Simulation summary

[PBE+D3(BJ)] Al4B4N4As3P (P-6m2, #187): E_form = -0.24 eV/atom
[DFT (PBE)] YScN2 (C2/m, #12), (0 1 0)-oriented surface, 6.7 Å film: calculated Eg (direct) = 1.093 eV
[DFT (PBE)] TiTaAlC (P6_3mc, #186), (11-20)-oriented surface, 6.1 Å film: WF = 3.48 eV
[DFT (LDA)] inverse Heusler Mn2CoSi (F-43m), (110) surface, 4.0 Å film (remark: doubtful: it includes the strain energy of another functional's geometry): specific surface energy = 2.86 J m⁻²
[DFT (PBEsol)] ordered Ga0.5Al1.5S3 (Cm, #8), (0 1 0)-oriented surface, 5.4 Å film: specific surface energy = 0.43 J m⁻²
[DFT (PBE)] Al2GaTe2S2 (Pm, #6): E_form = -0.49 eV/atom
[DFT (PBEsol)] hexagonal niobium diboride, (10-11)-oriented surface, 8.3 Å film: average DOS within approximately ±0.2 eV of the Fermi level = 0.251 states/eV per atom
[DFT (LDA)] 2H-WTe2 (P63/mmc), sheet, 3 layers: conduction band minimum below the vacuum level = 3.80 eV
[DFT (PBEsol)] In2SiGeO7 (Cm): average volume per atom = 12.5 Å³/atom
[DFT (r2SCAN)] ordered In0.25Al0.75N (P3m1, #156), (11-20)-oriented surface, 6.4 Å film: conduction band minimum below the vacuum level = 3.73 eV
[PBE+D3(BJ)] MnBi2Se2Te2 (R-3m): average electron effective mass = 0.12 mₑ
[PET-OMAD-S (machine-learned potential)] ordered W0.5Mo0.5Si2 (P2_1/m, #11): E_form = -0.52 eV/atom
[GLLB-SC] Al4Te2SeS, sheet: average electron effective mass = 0.52 mₑ
[DFT (PBEsol)] NbO2 (I41/a), neutral Nb vacancy, 24-atom cell, Nb-rich: formation energy = 2.95 eV
[DFT (PBEsol)] Ru4CuAg3 (R-3m, #166): D_calc = 11.50 g/cm^3, mean nearest-neighbor separation = 2.683 Å, unit cell dimension a = 5.366 Å, c = 13.75 Å, mean separation ⟨d⟩ between copper and its 12 closest neighbors = 2.724 Å, mean separation ⟨d⟩ between silver and its 12 closest neighbors = 2.724 Å
[DFT (PBEsol)] SrCa3O4 (C2/m), (010) surface, 3.4 Å film: ionisation energy = 3.68 eV